Simulation summary

compound	space group	theory	result
Y8MgS4	I4/m	r2SCAN+rVV10	field gradient Vzz (Mg) -0.34 ×10²¹ V/m²; field gradient's asymmetry (Mg) 0.00; quadrupole coupling size (Mg) 1.62 MHz; highest NQR line (Mg) 0.487 MHz; field gradient Vzz (S) 0.67 ×10²¹ V/m²; field gradient's asymmetry (S) 0.14
ScPd12Sn3	P4/mmm	r2SCAN	field gradient Vzz (Sc) 0.21 ×10²¹ V/m²; field gradient's asymmetry (Sc) 0.00; quadrupole coupling size (Sc) 1.11 MHz; highest NQR line (Sc) 0.238 MHz